At the HSE06 level, ZnCd$_5$SSe$_5$ (P3m1, No. 156) ((0001) biaxial strain, ε = -2%) shows a conduction-band effective mass of 0.13 mₑ.
At the PBEsol level, CoRu5Sn6 (C2/m) (-2.4% biaxial strain in the (001) plane) shows a V/N of 19 Å³ per atom.
According to PET-OMat-S (machine-learned potential), Hg$_3$MgSe$_2$Te$_2$ (P3m1, No. 156) has a V/N of 33 Å³ per atom.
At the r2SCAN level, cesium rubidium tungsten oxide (CsRbWO$_4$) (I$\bar{4}$, No. 82) (using the CsRbOsO$_4$ cell parameters) shows a conduction-band effective mass of 0.66 mₑ.
At the LDA level, MgMn4SeTe4 (R3m) shows a largest local spin magnetic moment μ$_{spin}$ of 4.722 Bohr magnetons.
At the HSE06 level, WCo4Al (F-43m) (remark: doubtful) shows a largest local spin magnetic moment μ$_{spin}$ of 1.961 Bohr magnetons.
According to PBEsol, intermetallic HfPtIn$_5$ (P4/mmm, No. 123) has a V/N of 22 Å³ per atom.
According to GW (G0W0@HSE06), CaS2C2O6F6 (R-3) (+2.4% biaxial strain in the (0001) plane) has a calculated energy band gap of 10.6 eV.
At the HSE06 level, YPtSn (F-43m) shows a calculated energy band gap of 0.0 eV.
According to GFN1-xTB (tight binding), intermetallic Rh$_8$Au (I4/mmm, No. 139) ((001) biaxial strain, ε = -3%) has a V/N of 14 Å³ per atom.
According to r2SCAN, intermetallic TiV$_{15}$ (Pm$\bar{3}$m, No. 221) has a DOS within ~0.4 eV of E$_F$ of 1.621 states/eV per atom.
According to r2SCAN-L, intermetallic ScHfAu$_4$ (C2/m, No. 12) (+3% [001]/[010] shear strain) has a DOS within ~0.2 eV of E$_F$ of 0.228 states/eV per atom.